Computed values

InGaZnO₄ (amorphous, quench rate = 270 K/ps), O atom (bonded to 2 In and 1 Ga; 3.11 Å from the defect) at an O vacancy holding one H (charge +1; as H on metal; the missing O was bonded to 2 In, 1 Ga and 1 Zn; nearest metals Ga at 1.8 Å, In at 2.2 Å, In at 2.3 Å, Zn at 2.4 Å and In at 3.6 Å) | DFT (r2SCAN) (remark: such values missed their lab check; a learned potential made the glass) | C_Q(¹⁷O): 4.27 MHz | asymmetry parameter of the nuclear quadrupole interaction: 0.61